Computed values

With PBE0-D3(BJ) on r2SCAN+rVV10 geometries, we obtain for the reaction Si-O + HF → Si-F + H-O of one molecule with one Si-O bond in amorphous SiO₂ (low density) (one bond chosen as representative, 1.62 Å long, coordination 4 O at the attacked Si and 2 Si at the leaving O, angle at that O 129°) (remark: barely checked against measurements; the glass is a bond-switching model; probably about 0.2 eV too low, to judge by coupled cluster on molecules) a TS energy (relative to the isolated molecule and bare glass) of 1.01 eV and a barrier to reaction from the molecule's energetically most favourable state beside the bond of 1.39 eV. With DD-PBE0, we obtain for Cl on O's site in amorphous Ga-Zn oxide (Ga:Zn = 1:5) (at an O site originally bonded to Ga at 1.84 Å, Zn at 1.96 Å, Zn at 2.06 Å, Zn at 2.15 Å, Fermi level at the conduction band minimum, against ½Cl2 and ½O2) (remark: a learned potential made the glass; not checked against measurements; one site in one model; the ion has left its site, so it's more like an interstitial near a neutral vacancy) an energy required to form the defect in charge state -1 of 1.50 eV. Calculations on hexafluoroacetylacetone (enol) adsorbed on bare Ru(0001) (1.01 nm² cell) with rev-vdW-DF2//r2SCAN+rVV10 (remark: this method missed its lab check on desorption) yield a non-dissociative adsorption energy (negative if bound) of -2.21 eV. With r²SCAN, we obtain for Bi on Al's site in alpha-Al2O3 (space group R-3c) (charge -2, atom: Al with 6 O at 1.89 to 2.18 Å, 2.8 Å from the defect) a ground-state Bader charge of Al of 2.45 e and an Al Bader charge variation ΔQ with respect to the perfect lattice of -0.06 e. Calculations on a Nᵢ center in m-HfO₂ (total magnetic moment 1 μB for q = -2 and 0 μB for q = -3) with HISS (remark: one charge is never the lowest (negative U); the same atoms are lower as another defect) yield a mass-weighted structural difference ΔQ = (Σ mi ΔR_i²)^½ between charge states -2 and -3 of 7.49 amu^½ Å and a maximum displacement of any atom between the q = -2 and q = -3 geometries of 0.46 Å. Calculations on randomly distributed O interstitials in Ir (space group Fm3̄m, no. 225) (2.9 defects per 100 lattice sites, static lattice, directionally averaged) with PBEsol + Kubo-Greenwood (remark: not checked against measurements) yield a ρ_res of 14.3 μΩ-cm and a ρ_res/c (c = defect concentration) of 5.0 μΩ cm per % of sites. Calculations on an H atom (neighbours Zn at 1.55 Å (which has 2 O); nearest O at 2.62 and 2.65 Å) at interstitial H (charge -1; as H on metal; nearest metals Zn at 1.6 Å, Ga at 2.4 Å, Ga at 2.6 Å, Zn at 3.3 Å and Zn at 3.4 Å) in amorphous InGaZnO₄ quenched at 270 K/ps with r²SCAN (remark: such values missed their lab check, which had only other elements; a learned potential made the glass; usually not the lowest form at this charge; includes a lasting rearrangement of the glass) yield a ²H quadrupole coupling constant C_Q of 0.067 MHz and an EFG asymmetry parameter η of 0.12. With r²SCAN, we obtain for a nearest-neighbor Te_Si–Nᵢ pair in diamond cubic Si (charge +1, Cs symmetry, local vibrational mode: the 2nd highest of 3) a harmonic vibrational frequency of 682 1/cm, a harmonic vibrational frequency (64-site supercell, single k-point) of 692 1/cm, a harmonic vibrational frequency with the defect's ¹⁴N replaced by ¹⁵N of 668 1/cm and an ω_harm (²⁸Si → ³⁰Si at one Si 1.74 Å from defect N) of 677 1/cm. With r²SCAN, we obtain for polar orthorhombic (Pca21) HfO2 with uncompensated vacancies on 6.25% of the O sites (stress-free, Hf32O60 cell, single domain, axis 1 the long one and 3 along the polarization as counted from fluorite) (remark: not checked against measurements) a stiffness coefficient C11 of 378 GPa, a stiffness coefficient C22 of 385 GPa, a stiffness coefficient C33 of 345 GPa, a stiffness coefficient C23 of 116 GPa, a stiffness coefficient C13 of 104 GPa and a stiffness coefficient C12 of 141 GPa. With CCSD(T)//ωB97X-D3(BJ), we obtain for dissociative ionization of gas-phase HfH₂Cl₂ by electron impact to give HfHCl₂⁺ + H + 2e⁻ (remark: not checked against measurements) a reaction threshold energy from thermochemistry at 0 K of 10.89 eV. With PBEsol on r2SCAN geometries, we obtain for a vacancy of Ta in amorphous TaC (mean over sites) (remark: not checked against measurements; a learned potential made the glass; sites were chosen for an easy hop of the host's atom) a vacancy migration barrier via a neighboring Ta atom of 1.49 eV. Calculations on a Co_Si center in 4H-SiC (polytype 4H, site Si_h, q = +1, N_def = 1E20 cm^-3, carrier scattering excluded) with PBEsol (partly with r2SCAN force constants) + T-matrix and Boltzmann transport (remark: the same calculation in r2SCAN missed its lab check on dopants that give free carriers; from a small supercell, whose images affect the defect strongly) yield a mean inverse phonon lifetime at 2 THz from the defect mass difference alone of 0.11 ns⁻¹, a mean inverse phonon lifetime at 3 THz from the defect mass difference alone of 0.66 ns⁻¹, a mean inverse phonon lifetime at 4 THz from the defect mass difference alone of 2.8 ns⁻¹, a mean inverse phonon lifetime at 6 THz from the defect mass difference alone of 42 ns⁻¹, a mean inverse phonon lifetime at 8 THz from the defect mass difference alone of 90 ns⁻¹ and a mean inverse phonon lifetime at 12 THz from the defect mass difference alone of 43 ns⁻¹.